Computed values

revPBE gives Ge on the Al site (site 1 of 2) in Al4GaP5 [Cm, No. 8] (1 out of 12) a theoretical largest gap near E_F of 1.589 eV and a theoretical energy gap between occupied and unoccupied states of 0.000 eV. DFT (PBEsol) predicts that Zn3LiSbO6 [R-3c, No. 167] has a theoretical largest gap near E_F of 1.530 eV and a theoretical energy gap between occupied and unoccupied states of 1.530 eV. PBE0@PBE predicts that a neutral vacant O site (next to 1 Ga, 2 In and 1 Zn) in ZnGaInO4 [Imma, No. 74] (simulation box of 28 atoms) has a theoretical largest gap near E_F of 2.233 eV and a theoretical energy gap between occupied and unoccupied states of 2.233 eV. In experiments on undoped ZnGaInO4 (R-3m), the band gap is 3.5 eV (single crystal). PW91 gives a neutral vacant O site in HfMgO3 [R3c, No. 161] (simulation box of 40 atoms) a theoretical largest gap near E_F of 2.836 eV and a theoretical energy gap between occupied and unoccupied states of 1.784 eV. HSE06@PBE predicts that BC8 C has a theoretical largest gap near E_F of 3.473 eV and a theoretical energy gap between occupied and unoccupied states of 3.473 eV. Experimentally, C (diamond, Fd-3m) has a band gap of 5.3 eV (0 K). DFT (PBE) gives Pb on the Na site in NbTaLiNaO6 [R3, No. 146] (1 out of 4) a theoretical largest gap near E_F of 2.439 eV and a theoretical energy gap between occupied and unoccupied states of 0.000 eV. LAK predicts that S on the P site in cubic BP (1 out of 27) has a theoretical largest gap near E_F of 1.664 eV and a theoretical energy gap between occupied and unoccupied states of 0.000 eV. When undoped BP (adamantine, F-43m) is measured, the band gap is 2.0 eV (300 K). B3LYP predicts that Br on the I site in γ-CuI [F-43m, No. 216] (1 out of 16) has a theoretical largest gap near E_F of 3.151 eV and a theoretical energy gap between occupied and unoccupied states of 3.151 eV. In the lab, undoped CuI (zincblende, F-43m) shows a band gap of 3.12 eV (direct, T up to about 10 K). HSE06+D4 gives N substituting for O (site 3 of 3) in Mg2Zn3O5 [Imm2] (10% N) (remark: doubtful) a theoretical largest gap near E_F of 1.319 eV, a net spin magnetization integrated over the cell of 1 μ_B and a highest spin magnetic moment among all atomic sites of 0.607 μ_B. Experiment gives Zn0.6Mg0.4O (alloy, wurtzite, P63mc) an optical gap of 4.35 eV (film, 298 K, approximate, excitonic absorption edge, barrier layers, optical transmittance). optB88-vdW gives Ta2YLaO8 [P2, No. 3] a theoretical largest gap near E_F of 3.897 eV and a theoretical energy gap between occupied and unoccupied states of 3.897 eV. r2SCAN+rVV10 predicts that a neutral vacant Pb site in ZnPbS2 [P63mc, No. 186] (simulation box of 32 atoms) has a theoretical largest gap near E_F of 1.220 eV and a theoretical energy gap between occupied and unoccupied states of 0.000 eV. HSE06@PBE gives a neutral native O interstitial in rock-salt ZnO (simulation box of 32 atoms) a theoretical largest gap near E_F of 2.640 eV and a theoretical energy gap between occupied and unoccupied states of 2.640 eV. Measurements on undoped ZnO (phase not stated) find a band gap of 3.35 eV (bulk literature value).